Relaxed structures from a DFT study of one impact of a neutral 25 eV Ar atom on α-quartz SiO2(0001) with 9.7 geminal silanols per nm², after 6.3 exchanges per nm² of OH for Cl; incident along the normal, aimed at a point 0.1 Å from the highest Si atom, on a line that passes 1.97 Å from Cl 2.7 Å above the top and 1.32 Å from H 1.7 Å above the top

They can include metastable forms, forms that only their symmetry keeps from distorting, and reference structures, such as a clean host or a free molecule. Many lattices were held, and may come from another functional. Learned potentials proposed many of the starting structures, and made any amorphous part.

A slab after an impact (8 Cl, 18 H, 75 O and 35 Si atoms), relaxed in r2SCAN with the first 49 atoms held:
136
Lattice="6.4392 11.153 0 -12.8783 0 0 0 0 26.1" pbc="T T F"
O -7.98 0.035 2
H 0.004 0.703 2.009
O 0.299 1.628 2
H -4.596 2.296 2.009
O -4.301 3.221 2
H -9.195 3.89 2.009
O -8.9 4.815 2
H -0.916 5.483 2.009
O -0.621 6.408 2
H -5.515 7.076 2.009
O -5.221 8.001 2
H 2.764 8.669 2.009
O 3.058 9.595 2
H -1.836 10.263 2.009
H -6.244 0.006 2.192
H -10.844 1.599 2.192
H -2.565 3.192 2.192
H -7.164 4.786 2.192
H 1.115 6.379 2.192
H -3.485 7.972 2.192
H 4.794 9.565 2.192
O -5.337 0.274 2.441
O -9.937 1.867 2.441
O -1.658 3.46 2.441
O -6.257 5.053 2.441
O 2.022 6.647 2.441
O -2.578 8.24 2.441
O -7.177 9.833 2.441
Si -8.772 0.968 3.098
Si -0.493 2.562 3.098
Si -5.092 4.155 3.098
Si 3.187 5.748 3.098
Si -1.413 7.341 3.098
Si -6.012 8.935 3.098
Si 2.267 10.528 3.098
O -3.202 0.513 3.697
O -7.801 2.107 3.697
O 0.478 3.7 3.697
O -4.122 5.293 3.697
O -8.721 6.887 3.697
O -0.442 8.48 3.697
O -5.042 10.073 3.697
O -0.869 1.538 4.291
O -5.468 3.131 4.291
O -10.068 4.724 4.291
O -1.789 6.317 4.291
O -6.388 7.911 4.291
O 1.891 9.504 4.291
O -2.709 11.097 4.291
Si -2.122 0.714 4.893
Si -6.736 2.325 4.89
Si 1.52 3.968 4.916
Si -3.051 5.511 4.902
Si -7.629 7.064 4.889
Si 0.615 8.718 4.904
Si -3.994 10.32 4.902
O -6.273 0.904 5.486
O -10.846 2.564 5.531
O -2.548 4.095 5.498
O -7.089 5.668 5.521
O 1.146 7.327 5.527
O -3.57 8.887 5.497
O 4.812 10.446 5.488
O -11.112 0.026 6.102
O -2.784 1.55 6.112
O -7.426 3.137 6.107
O 0.821 4.834 6.11
O -3.708 6.354 6.123
O -8.324 7.884 6.098
O -0.109 9.549 6.102
Si -11.158 1.517 6.727
Si -2.841 3.052 6.704
Si -7.414 4.623 6.731
Si -3.776 7.856 6.725
Si 4.535 9.384 6.68
Si -0.103 11.046 6.714
Si 0.848 6.324 6.766
O -4.312 3.28 7.316
O -8.882 4.918 7.329
O 3.083 9.601 7.342
O 0.267 1.806 7.366
O -7.933 0.176 7.495
O -0.517 6.714 7.523
O -5.193 8.003 7.486
O -5.313 0.08 7.746
O -2.61 8.193 7.782
O -7.237 9.572 7.835
O -10.069 1.681 7.916
O -1.778 3.287 7.903
O 1.979 6.448 7.916
O -6.363 4.693 7.967
Si 3.272 5.716 8.524
Si 2.372 10.505 8.464
Si -8.808 0.969 8.614
Si -0.468 2.619 8.566
Si -5.087 3.905 8.589
Si -1.401 7.532 8.613
Si -5.988 8.887 8.585
O -3.079 0.482 9.068
O 0.498 3.771 9.164
O -8.653 6.847 9.17
O -5.066 10.067 9.183
O -7.925 2.109 9.356
O -4.182 4.994 9.373
O -0.594 8.737 9.358
O -5.44 2.674 9.603
O -1.956 6.412 9.631
O -10.008 4.696 9.721
O 1.857 9.569 9.704
O -0.831 1.601 9.771
O -6.397 7.907 9.815
O -2.828 11.127 9.798
O -6.431 0.144 10.2
Si -6.614 1.759 10.247
Si -1.971 0.578 10.251
Si -2.911 5.33 10.317
Si 0.334 9.704 10.264
Si 1.465 4.243 10.364
Si -7.645 7.09 10.403
Si -3.946 10.116 10.353
O -3.243 8.686 10.591
O 5.166 10.345 10.618
O -2.007 4.038 10.652
H -2.388 3.348 11.228
Cl -7.065 5.351 11.247
H 4.759 9.647 11.181
Cl 0.719 5.853 11.356
H -3.453 8.156 11.379
O 4.535 7.983 11.591
Cl -11.067 2.78 11.696
Cl -2.926 1.307 11.928
H 3.744 7.624 12.022
Cl -3.626 6.035 12.116
Cl -4.728 10.697 12.132
Cl -6.827 2.203 12.208
Cl 0.238 9.154 12.208
